First-principles data

cubic germanium (Fd-3m), substitutional In on the Ge site at a perfect screw dislocation, Burgers vector 1/2⟨110⟩, line along ⟨110⟩, core structure: glide set, reconstructed with a double period, one defect per 16.1 Å of line by HSE06 on r²SCAN geometries (remark: the same calculation in r2SCAN missed its lab check in Si; the clean core has a lower form, which was corrected for; an electronic state is unsure) -> binding energy to the dislocation (positive = attractive) at a Fermi level 0.17 eV above the VBM 0.39 eV, binding energy to the dislocation (positive = attractive) at a Fermi level 0.42 eV above the VBM 0.39 eV
orthorhombic molybdenum mononitride (Pnma), interstitial S atom, most stable site, S taken from H2S with release of H2 by RPBE on rescaled r²SCAN geometries (remark: not checked against measurements; the defect's cell may have distorted, which slightly raises its energy; the small cell strains the interstitial, raising its energy) -> energy of solution ΔE_sol (ZPE not included) 4.32 eV, dissolution energy with r2SCAN zero-point correction 4.27 eV
non-crystalline In-Ga oxide of metal composition In:Ga = 1:5, Ga atom (bonded to 4 O; to 5 O without the defect; 3.89 Å from the defect) at an O vacancy holding two H (charge 0; as two H on metals; the missing O was bonded to 3 Ga; nearest metals Ga at 2.0 Å, Ga at 2.1 Å, Ga at 2.5 Å, Ga at 3.4 Å and In at 3.5 Å) by HSE06 on r²SCAN geometries (remark: such values missed their lab check; a learned potential made the glass) -> C_Q (e²qQ/h) of ⁷¹Ga 28.5 MHz
ordered Hf0.5Zr0.5O2 (Pc), complex formed by an Y substitutional on Hf and a W substitutional on Hf, polar orthorhombic phase, Hf and Zr in alternate (001) planes, charge -1, spin 1, about C1 symmetry, nucleus: O with 1 W at 2.06 Å, 2 Zr at 2.11 to 2.22 Å and 1 Y at 2.35 Å, 2.06 Å from the atom with the most spin by r²SCAN on HSE06 geometries -> eQV_zz/h at the ¹⁷O nucleus -2.66 MHz, Voronoi spin population of the atom 0.065 electrons